[r2SCAN meta-GGA] CoV₂RuO₆ [R3, no. 146], -1% biaxial strain in the (0001) plane (remark: doubtful): out-of-plane strain normal to (0001) = 1.203 %
[DFT (PBEsol)] Ru₃Pt [P6̄m2, no. 187], -0.5% biaxial strain in the (0001) plane: out-of-plane strain normal to (0001) = 0.371 %
[r2SCAN meta-GGA] W₂Mo₅N₇ [P6̄m2, no. 187], +2% biaxial strain in the (0001) plane: out-of-plane strain normal to (0001) = -1.193 %
[DFT (PBE)] Hf4ZrC5 [R-3m], +2% biaxial strain in the (0001) plane: out-of-plane strain normal to (0001) = -1.064 %
[DFT (PBEsol)] InAlPAs [R3m, no. 160], +3% biaxial strain in the (0001) plane: out-of-plane strain normal to (0001) = -1.655 %
[DFT (PBE)] Mg₅Hg₃S₄Se₄ [R3m, no. 160], -3% biaxial strain in the (0001) plane: out-of-plane strain normal to (0001) = 2.506 %
[DFT (PBEsol)] MgBi2TiO6 [R-3], +1% biaxial strain in the (0001) plane: out-of-plane strain normal to (0001) = -0.473 %
[r2SCAN meta-GGA] wurtzite AlN [P6₃mc, no. 186], +0.75% biaxial strain in the (0001) plane: out-of-plane strain normal to (0001) = -0.417 %
[DFT (PBEsol)] CaCu5-type YNi₅, +3% biaxial strain in the (0001) plane: out-of-plane strain normal to (0001) = -2.049 %
[PBE+D3(BJ)] NbSeTe [P3m1, no. 156], +1.5% biaxial strain in the (0001) plane: out-of-plane strain normal to (0001) = -0.662 %
[rev-vdW-DF2] Cr₂PtSe₂Te₄ [P3m1, no. 156], +1.5% biaxial strain in the (0001) plane: out-of-plane strain normal to (0001) = -1.570 %
[DFT (PBEsol)] CoNi₂Cu₂ [R3̄m, no. 166], -0.5% biaxial strain in the (0001) plane: out-of-plane strain normal to (0001) = 0.328 %
[DFT (PBE)] PtNi₄ [R3̄m, no. 166], +1% biaxial strain in the (0001) plane: out-of-plane strain normal to (0001) = -0.674 %
[DFT (PBEsol)] mu-Nb₇Co₆, -1% biaxial strain in the (0001) plane: out-of-plane strain normal to (0001) = 0.839 %
[DFT (PBEsol)] Al₃P₂As [P3m1, no. 156], -0.8% biaxial strain in the (0001) plane: out-of-plane strain normal to (0001) = 0.450 %
[DFT (PBEsol)] Zr₂TiN₃ [P3̄m1, no. 164], -0.5% biaxial strain in the (0001) plane: out-of-plane strain normal to (0001) = 0.436 %
[DFT (PBEsol)] MoRu₄ [P6̄m2, no. 187], -2% biaxial strain in the (0001) plane: out-of-plane strain normal to (0001) = 1.288 %
[DFT (PBEsol)] Ga₂NP [P3m1, no. 156], -2.4% biaxial strain in the (0001) plane: out-of-plane strain normal to (0001) = 1.151 %
[DFT (PBE)] MoN [P6₃/mmc, no. 194], -3% biaxial strain in the (0001) plane: out-of-plane strain normal to (0001) = 1.740 %
[DFT (PBE)] HfZr₃CN₃ [R3m, no. 160], -1.2% biaxial strain in the (0001) plane: out-of-plane strain normal to (0001) = 0.877 %
[DFT (PBE)] Cd₂SeTe [R3m, no. 160], +2% biaxial strain in the (0001) plane: out-of-plane strain normal to (0001) = -1.538 %
[PBE+D3(BJ)] VSnS4 [P3m1], -2.25% biaxial strain in the (0001) plane: out-of-plane strain normal to (0001) = 1.379 %
[PBE+D3(BJ)] InGa₃Se₄ [P3m1, no. 156], -1.5% biaxial strain in the (0001) plane: out-of-plane strain normal to (0001) = 0.921 %
[DFT (PBE)] InGaP₂ [P3m1, no. 156], +4.5% biaxial strain in the (0001) plane: out-of-plane strain normal to (0001) = -1.771 %